DFT results

Mg(OH)Br (hydroxymagnesium bromide) (space group P63mc) | PBE | mass density 3.41 g/cc | signed distance to the hull of all other phases (positive above) 60 meV per atom | cohesive energy 3.68 eV atom⁻¹
NaNb3O8 (sodium triniobate) (space group Pm-3m) | r2SCAN | mass density 5.93 g/cc | signed distance to the hull of all other phases (positive above) 329 meV per atom | cohesive energy 6.11 eV atom⁻¹
PbHgO (space group P4/nmm) | r2SCAN+rVV10 | mass density 10.32 g/cc | cohesive energy 3.05 eV atom⁻¹ | total density of states (TDOS) at EF 0.047 per eV per atom
Cs2KCuF6 (space group Fm-3m) | r2SCAN+rVV10 | mass density 4.59 g/cc | signed distance to the hull of all other phases (positive above) -50 meV per atom | cohesive energy 3.85 eV atom⁻¹
Ti2Pb2C (space group P63/mmc) | PBE | mass density 8.86 g/cc | signed distance to the hull of all other phases (positive above) 110 meV per atom | cohesive energy 5.22 eV atom⁻¹ | total density of states (TDOS) at EF 0.96 per eV per atom
Dy2PtAu3In2 (space group Pn-3m) | PBE | mass density 13.26 g/cc | signed distance to the hull of all other phases (positive above) 30 meV per atom | total density of states (TDOS) at EF 0.47 per eV per atom
FeCrO2(OH)2 (space group Fdd2) | r2SCAN | mass density 4.50 g/cc | signed distance to the hull of all other phases (positive above) 21 meV per atom | cohesive energy 4.69 eV atom⁻¹
Sc3Co4Al (space group I4/mmm) | PBE | mass density 5.81 g/cc | signed distance to the hull of all other phases (positive above) 28 meV per atom | cohesive energy 4.89 eV atom⁻¹ | total density of states (TDOS) at EF 0.36 per eV per atom
PmMg16Al12 (space group I-43m) | r2SCAN | mass density 2.47 g/cc | signed distance to the hull of all other phases (positive above) 6 meV per atom | total density of states (TDOS) at EF 0.43 per eV per atom
RbAlF4 (rubidium tetrafluoroaluminate) (space group P4/mmm) | r2SCAN | mass density 3.68 g/cc | signed distance to the hull of all other phases (positive above) 43 meV per atom | cohesive energy 4.92 eV atom⁻¹
LaHSe (space group Pnma) | PBE | mass density 6.12 g/cc | cohesive energy 4.49 eV atom⁻¹
Ta4MoCN4 (space group Amm2) | r2SCAN+rVV10 | mass density 13.86 g/cc | signed distance to the hull of all other phases (positive above) 18 meV per atom | cohesive energy 7.79 eV atom⁻¹ | total density of states (TDOS) at EF 0.06 per eV per atom
CaOs2P2 (space group I4/mmm) | r2SCAN+rVV10 | mass density 10.02 g/cc | signed distance to the hull of all other phases (positive above) -26 meV per atom | cohesive energy 6.03 eV atom⁻¹ | total density of states (TDOS) at EF 0.26 per eV per atom
SnGe2N4 (space group I-4) | r2SCAN | mass density 5.70 g/cc | signed distance to the hull of all other phases (positive above) 178 meV per atom | cohesive energy 4.24 eV atom⁻¹
Fe5Sc3O12 (space group P1) | PBE | mass density 4.61 g/cc | signed distance to the hull of all other phases (positive above) 86 meV per atom | cohesive energy 5.76 eV atom⁻¹
OsSbAs (space group P2/m) | r2SCAN | mass density 11.05 g/cc | signed distance to the hull of all other phases (positive above) 48 meV per atom | cohesive energy 4.64 eV atom⁻¹
Hg2PtSe2 (space group Pbam) | r2SCAN+rVV10 | mass density 11.14 g/cc | signed distance to the hull of all other phases (positive above) 164 meV per atom | cohesive energy 2.75 eV atom⁻¹ | total density of states (TDOS) at EF 0.31 per eV per atom
Sr2EuSnS4 (space group P4/mmm) | r2SCAN | mass density 4.50 g/cc | signed distance to the hull of all other phases (positive above) 33 meV per atom | cohesive energy 4.55 eV atom⁻¹
Ag2ReCl6 (silver hexachlororhenate) (space group R-3) | r2SCAN+rVV10 | mass density 5.04 g/cc | signed distance to the hull of all other phases (positive above) -30 meV per atom | cohesive energy 3.30 eV atom⁻¹
BaMgTe2 (space group I4/mcm) | r2SCAN+rVV10 | mass density 5.25 g/cc | cohesive energy 3.79 eV atom⁻¹
KNiCrF6 (space group Imma) | r2SCAN+U+rVV10 | mass density 3.37 g/cc | signed distance to the hull of all other phases (positive above) 30 meV per atom
BiMnF8 (space group Cmmm) | r2SCAN+U | mass density 5.21 g/cc | signed distance to the hull of all other phases (positive above) 74 meV per atom
ordered CoSe0.5S1.5 (space group Pm) | r2SCAN | mass density 5.35 g/cc | signed distance to the hull of all other phases (positive above) 25 meV per atom | cohesive energy 3.88 eV atom⁻¹ | total density of states (TDOS) at EF 0.31 per eV per atom
Cs2TiTe3 (space group C2/m) | PBE | mass density 3.95 g/cc | signed distance to the hull of all other phases (positive above) -89 meV per atom | cohesive energy 3.29 eV atom⁻¹